formula	symmetry	method	calculated band gap [eV]
rhombohedral Y2SH4	R-3m, no. 166	HSE06	1.9